Crystal & Symmetry & Case & Functional & Remark & Defect formation enthalpy ΔH$_f$ [eV] \\
\hline
TaRhCoZn & I$\bar{4}$m2, no. 119 & neutral Zn$_{\mathrm{Rh}}$, 32-atom simulation cell, with respect to the elemental phases & SOGGA & doubtful: it includes the strain energy of another functional's geometry & 1.75 \\
C15 Mg$_2$Th & - & neutral Th$_{\mathrm{Mg}}$, 24-atom host supercell, Mg-rich regime & DFT-HSE06 & doubtful: it includes the strain energy of another functional's geometry & 0.68 \\
InAlPSb & P3m1, no. 156 & neutral Sb$_{\mathrm{In}}$, 36-atom simulation cell, with respect to the elemental phases & DFT-HSE06 & doubtful: it includes the strain energy of another functional's geometry & 1.49 \\
Zn$_3$Al$_2$Sn$_3$N$_8$ & P$\bar{4}$, no. 81 & neutral V$_{\mathrm{Sn}}$ (site 2 of 2), 32-atom simulation cell, with respect to the elemental phases & PET-OMat-S+D3(BJ) (machine-learned potential) & - & 6.76 \\
Sc3Te4 & Pbam & neutral Te interstitial, 28-atom cell, Sc-rich & DFT-PBEsol & - & 4.32 \\
TiCr$_2$Mn & F$\bar{4}$3m, no. 216 & neutral Mn$_{\mathrm{Cr}}$ (next to 4 Cr and 4 Mn), 32-atom simulation cell, with respect to the elemental phases & vdW-DF2 & doubtful: it includes the strain energy of another functional's geometry & -0.16 \\
Ti4AgIn3 & I4/mmm & neutral In-on-Ti antisite, 32-atom cell, from the pure elements & DFT-PBEsol & - & 0.55 \\
Cd$_4$Hg$_2$Se$_5$Te & P3m1, no. 156 & neutral V$_{\mathrm{Te}}$, 48-atom simulation cell, with respect to the elemental phases & DFT-HSE06 & doubtful: it includes the strain energy of another functional's geometry & 2.51 \\